Computed values

Q: What does DFT (PBEsol) give for rhombohedral Ag3 Nb1 Se1 Te3 (R3m, #160)?
A: The lowest optical phonon at the zone centre (negative if imaginary) is 39.08 cm⁻¹, the mean electronic relative permittivity is 7.620 and the long-wavelength refractive index (mean over directions) is 2.760.

Q: What does DFT (PBEsol) give for monoclinic Ni1 Pd8 Ru1 V2 (C2/m, #12) (uniaxial ε_[010] = +2.4%, ε_⊥ = 0)?
A: The lowest optical phonon at the zone centre (negative if imaginary) is -69.64 cm⁻¹.

Task: estimate the PET-MAD-S 1.6 (machine-learned potential) result for tetragonal Ag1 Ga2 Li1 S4 (I-42m, #121).
Answer: lowest optical phonon at the zone centre (negative if imaginary) 63.18 cm⁻¹

Q: What does PET-OMat-S (machine-learned potential) give for monoclinic Cd4 S1 Se2 Te1 (Pm, #6)?
A: The lowest optical phonon at the zone centre (negative if imaginary) is 28.50 cm⁻¹.